Computed values

Q: What does DFT (r2SCAN) give for NP-LaPdSn?
A: The elastic constant (C44) is 35.3 GPa, the elastic constant (C55) is 27.7 GPa and the elastic constant (C66) is 31.9 GPa.